{"compound": "hydroxylated (101) face of α-cristobalite SiO2 with 4.9 OH nm⁻² present as single silanols", "system": "band of the bend of OH bonded to Si (mixed with the Si-O stretch of OH bonded to Si; motion of the slab's own bonds; 2 modes per cell) at the reacting site after the step O-Mo(NMe2)3* → O-MoH(NMe2)2* + MeN=CH2 (earlier: Mo(NMe2)4 binds at O-H and loses NMe2 as HNMe2), supercell cross-section 1.6 nm²", "method": "r²SCAN+rVV10", "remark": "such values missed their lab check in r2SCAN+rVV10; the product may have lower forms", "harmonic vibrational frequency (intensity-weighted average) [cm-1]": 1006, "harmonic wavenumber ν̃ of the deuterated analogue (D instead of H) [cm-1]": 846}
{"compound": "HZO (HfZrO4)", "space_group": "Pc, no. 7", "system": "pair made of substitutional carbon on the oxygen site and substitutional silicon on the hafnium site (CO–SiHf), polar orthorhombic phase, Hf and Zr in alternate (001) planes, charge +2, at a 4-fold site of O, C1 symmetry, local vibrational mode: the highest of 3", "method": "RPBE at r²SCAN's lattice", "remark": "its lab check passed, but had no case like this", "harmonic vibrational frequency [cm-1]": 985}
{"compound": "wurtzite gallium nitride", "system": "pair made of substitutional arsenic on the nitrogen site and substitutional beryllium on the gallium site (AsN–BeGa), charge 0, Cs symmetry, local vibrational mode: the highest of 2, in a phonon gap", "method": "HSE06 at r²SCAN's lattice", "remark": "its lab check passed, but had no case like this", "harmonic vibrational frequency [cm-1]": 425}
{"compound": "pristine m-ZrO2(-111) surface", "system": "band of the antisymmetric Zr-O stretch of O bonded to Hf and three Zr (mixed with the Zr-O stretch of O bonded to Hf and two Zr; one mode per cell) at the reacting site after the step HfCl3* → HfCl2* + Cl* (earlier: HfCl4 dissociates at its bond to Cl), supercell cross-section 1.3 nm²", "method": "DFT-PBEsol", "remark": "such values missed their lab check in r2SCAN+rVV10; the product may have lower forms; less sure, as it couples to atoms that were held", "harmonic frequency [cm-1]": 524}
{"compound": "a-HfO2 (6.7 OH/nm²)", "system": "band of the O-H stretch of weakly hydrogen-bonded OH bonded to two Hf (the lower in wavenumber of 2 such; one mode per cell) at the reacting site after the step O-H* + HfCl4 → O-HfCl3* + HCl, supercell cross-section 1.2 nm²", "method": "r²SCAN+rVV10", "remark": "such values missed their lab check in r2SCAN+rVV10; one small patch, and a learned potential made the glass; the product may have lower forms", "harmonic frequency [cm-1]": 3676, "harmonic wavenumber ν̃ of the deuterated analogue (D instead of H) [cm-1]": 2677}
{"compound": "clean (111) surface of rhodium", "system": "band of the up-and-down vibration of H bonded to three Rh (one mode per cell) at the reacting site before the step C5H5* + H* → CpH (earlier: CpH dissociates at a bond to H), supercell cross-section 1.0 nm²", "method": "DFT-PBEsol", "remark": "such values missed their lab check in r2SCAN+rVV10", "harmonic frequency [cm-1]": 1126}
{"compound": "Ir(111) with fcc-site O at one-quarter-monolayer coverage in a (2×2) arrangement", "system": "band of the C-H stretch of CH bonded to two C and Ru (the higher in wavenumber of 2 such; 7 modes per cell) at the reacting site after the step Ru(EtCp)2 → C14H17Ru* + H* (Ru(EtCp)2 dissociates at a C-H bond of an ethyl's CH3), supercell cross-section 1.0 nm²", "method": "rev-vdW-DF2", "remark": "such values missed their lab check in r2SCAN+rVV10; the product may have lower forms", "harmonic vibrational frequency (intensity-weighted average) [cm-1]": 3136}
{"compound": "clean (111) surface of aluminum", "system": "band of the C-H stretch of CH bonded to Al and two C (mixed with the C-H stretch of CH bonded to two C; one mode per cell) at the reacting site after the step RuCp2 → Ru(C5H5)* + C5H5*, supercell cross-section 1.1 nm²", "method": "r²SCAN+rVV10", "remark": "such values missed their lab check in r2SCAN+rVV10; the product may have lower forms", "harmonic frequency [cm-1]": 3161, "anharmonicity-corrected wavenumber (Morse model) [cm-1]": 3034, "harmonic wavenumber ν̃ of the deuterated analogue (D instead of H) [cm-1]": 2330}
{"compound": "cubic Y2O3", "space_group": "Ia-3", "system": "N on O's site next to a vacancy of Y, charge +1, C1 symmetry, further mode above the host's phonon bands: the highest of 2 calculated, largest on an O with 3 Y as neighbours", "method": "DFT-r2SCAN", "remark": "the defect has a further local mode, which wasn't calculated", "harmonic vibrational frequency [cm-1]": 2710}
{"compound": "uncovered InP(110)", "system": "band of the symmetric C-H stretch of CH3 bonded to Si (3 modes per cell) at the reacting site after the step SiMe3(NMe2) → SiMe3* + NMe2*, supercell cross-section 1.5 nm²", "method": "DFT-PBEsol", "remark": "the product may have lower forms", "harmonic vibrational frequency (intensity-weighted average) [cm-1]": 2913}
{"compound": "Ru(0001) + 1/4 ML O (hcp hollows, 2×2)", "system": "band of the up-and-down vibration of H bonded to three Ru (one mode per cell) at the reacting site after the step Pt(MeCp)Me3 → C9H15Pt* + H* (Pt(MeCp)Me3 dissociates at a C-H bond of the ring's methyl), supercell cross-section 1.0 nm²", "method": "rev-vdW-DF2", "remark": "such values missed their lab check in r2SCAN+rVV10; the product may have lower forms", "harmonic frequency [cm-1]": 1197}
{"compound": "clean (100) surface of copper", "system": "band of the symmetric Cu-N stretch of N bonded to two C and two Cu (mixed with the motion of the slab's own bonds; one mode per cell) at the reacting site after the step SiMe3(NMe2) → SiMe3* + NMe2*, supercell cross-section 1.0 nm²", "method": "DFT-PBEsol", "remark": "such values missed their lab check in r2SCAN+rVV10; the product may have lower forms", "harmonic frequency [cm-1]": 299}
{"compound": "MgO", "space_group": "Fm-3m", "system": "B on Mg's site next to a vacancy of Mg, charge -1, Cs symmetry, local vibrational mode: the 2nd highest of 4", "method": "RPBE at r²SCAN's lattice", "remark": "its lab check passed, but had no case like this", "harmonic vibrational frequency [cm-1]": 1022}
{"compound": "saturated AlN(10-10) with one Al–NH2 bond per topmost Al and one N–H bond per topmost N", "system": "band of the Al-N stretch of NH2 bonded to Al and Hf (one mode per cell) at the reacting site after the step N-H* + Hf(NMe2)4 → N-Hf(NMe2)3* + HNMe2, supercell cross-section 0.9 nm²", "method": "r²SCAN+rVV10", "remark": "noisy force constants; the product may have lower forms", "harmonic frequency [cm-1]": 690}
{"compound": "beta-gallium(III) oxide", "space_group": "C2/m, no. 12", "system": "pair made of substitutional magnesium on the gallium site and substitutional nitrogen on the oxygen site (MgGa–NO), charge +3, at a 6-fold site of Ga and a 3-fold site of O, C1 symmetry, local vibrational mode: the 2nd highest of 2, an asymmetric O-N-O stretch", "method": "HSE06 at r²SCAN's lattice", "remark": "its lab check passed, but had no case like this", "harmonic vibrational frequency [cm-1]": 1067}
{"compound": "H-terminated Si(110) (apart from the reaction site)", "system": "band of the antisymmetric deformation of GeH3 bonded to Ge (2 modes per cell) at the reacting site after the step Ge2H6(g) → Ge2H5* + H* (at two bonded surface atoms (bare Si and bare Si)), supercell cross-section 1.3 nm²", "method": "r²SCAN+rVV10", "remark": "the product may have lower forms", "harmonic vibrational frequency (intensity-weighted average) [cm-1]": 884, "harmonic wavenumber ν̃ of the deuterated analogue (D instead of H) [cm-1]": 628}
{"compound": "zinc-blende gallium arsenide", "space_group": "F-43m, no. 216", "system": "pair made of an arsenic antisite on the gallium site and substitutional beryllium on the gallium site (AsGa–BeGa), charge +1, Cs symmetry, local vibrational mode: the highest of 3", "method": "DFT-r2SCAN", "harmonic vibrational frequency [cm-1]": 496, "ω_harm (64-site cell, 1 k-point) [cm-1]": 508}
{"compound": "clean (110) surface of molybdenum", "system": "band of the bend of SiH bonded to three Mo (the lower in wavenumber of 2 such; one mode per cell) at the reacting site after the step SiH4 → SiH3* + H*, supercell cross-section 1.1 nm²", "method": "rev-vdW-DF2", "remark": "such values missed their lab check in r2SCAN+rVV10; the product may have lower forms", "harmonic frequency [cm-1]": 480}
{"compound": "zinc-blende aluminum arsenide", "system": "pair made of an arsenic-site vacancy and hydrogen at an interstitial site (V_As–H_i), charge 0, C2v symmetry, local vibrational mode: the 3rd highest of 7, a bend or wag of H across its bonds to Al and Al", "method": "DFT-r2SCAN", "remark": "the cell may be too small; may depend on the cell's size and k-points", "harmonic vibrational frequency [cm-1]": 683, "harmonic wavenumber with deuterium substituted for the hydrogen atom of the defect [cm-1]": 493}
{"compound": "β-Si3N4(0001) (NH2: 6.0 nm⁻², NH: 6.0 nm⁻²)", "system": "gain peak (mostly the N-H stretch of weakly hydrogen-bonded NH bonded to two Si) in the infrared difference spectrum (after less before, reacting groups only, field normal to the surface, 20 cm-1 line width) of the step N-H* + SiHCl3 → N-SiHCl2* + HCl, supercell cross-section 1.5 nm²", "method": "r²SCAN+rVV10", "remark": "such values missed their lab check in r2SCAN+rVV10; the product may have lower forms", "harmonic frequency [cm-1]": 3477}
{"compound": "diamond (carbon)", "system": "pair made of a carbon interstitial and a carbon interstitial (C_i–C_i), charge -1, C1 symmetry, local vibrational mode: the 2nd highest of 9 found about its light atoms", "method": "PBEsol at r²SCAN's lattice", "harmonic vibrational frequency [cm-1]": 1809}
{"compound": "TiN(111) capped by a complete O layer occupying the sites the next N layer would take, one O in three bearing H", "system": "band of the rock of CH3 bonded to Si (the highest in wavenumber of 3 such; 3 modes per cell) at the reacting site after the step O-H* + SiMe3(NMe2) → O-SiMe3* + HNMe2, supercell cross-section 0.9 nm²", "method": "DFT-PBEsol", "remark": "such values missed their lab check in r2SCAN+rVV10; an idealized termination; the product may have lower forms", "harmonic vibrational frequency (intensity-weighted average) [cm-1]": 835}
{"compound": "diamond-cubic germanium", "space_group": "Fd-3m, no. 227", "system": "oxygen on a lattice site (OGe), at the measured lattice, charge -1, C2v symmetry, local vibrational mode: the 2nd highest of 2", "method": "DFT-r2SCAN", "harmonic vibrational frequency [cm-1]": 319, "ω_harm (64-site cell, 1 k-point) [cm-1]": 313, "harmonic LVM frequency with the defect's ¹⁶O replaced by ¹⁸O [cm-1]": 313}
{"compound": "3C-SiC", "space_group": "F-43m", "system": "C on Si's site next to P on Si's site, 3C polytype, charge +1, Cs symmetry, local vibrational mode: the 3rd highest of 6, mostly of atoms other than the defect's C and P, in a phonon gap", "method": "DFT-r2SCAN", "remark": "its lab check passed, but had no case like this", "harmonic vibrational frequency [cm-1]": 712}
{"compound": "hydroxyl-covered (0001) facet of hexagonal-phase La2O3 (10.0 OH/nm²)", "system": "band of the bend of OH bonded to three La (mixed with the bend of OH bonded to Hf and two La; the 2nd highest in wavenumber of 4 such; 2 modes per cell) at the reacting site before the step O-H* + O-HfCl3* → (O)2HfCl2* + HCl (earlier: HfCl4 binds at O-H and loses Cl as HCl), supercell cross-section 1.2 nm²", "method": "DFT-PBEsol", "remark": "such values missed their lab check in r2SCAN+rVV10; one of several forms of this termination", "harmonic vibrational frequency (intensity-weighted average) [cm-1]": 655}
{"compound": "theta-Al2O3", "space_group": "C2/m", "system": "Si on Al's site next to interstitial H, charge 0, C1 symmetry, local vibrational mode: the highest of 3, mainly a stretch of Si-H", "method": "PBEsol at r²SCAN's lattice", "harmonic vibrational frequency [cm-1]": 2138}
{"compound": "CuAu-type InGaAs2", "system": "pair made of substitutional tin on the indium site and hydrogen at an interstitial site (Sn_In–H_i), In and Ga in alternate (001) planes (the real alloy is mostly random), charge 0, Cs symmetry, local vibrational mode: the 2nd highest of 3, a bend or wag of H across its bond to Sn", "method": "RPBE at r²SCAN's lattice", "ω_harm (64-site cell, 1 k-point) [cm-1]": 722}